First-principles data

Task: estimate the PBEsol result for a neutral boron monovacancy (v_B) (site 2 of 2) in B4MoV [#47] (24-atom supercell, referenced to the pure elements).
Answer: defect formation energy -0.3 eV

Q: What does PET-OMAD-S (machine-learned potential) give for a neutral Li interstitial in LiAsSe2 [C2/m] (32-atom cell, from the pure elements)?
A: The defect formation energy is -1.1 eV.

Task: estimate the revPBE+D3(BJ) result for a neutral aluminum antisite on the boron site (AlB) in AlAs2B [#115] (32-atom supercell, referenced to the pure elements) (remark: doubtful: it includes the strain energy of another functional's geometry).
Answer: defect formation energy -1.7 eV

Q: What does SevenNet-l3i5 (machine-learned potential) give for a neutral nickel antisite on the cobalt site (NiCo) in CoNiSi6Ti [#156] (36-atom supercell, referenced to the pure elements)?
A: The defect formation energy is 0.3 eV.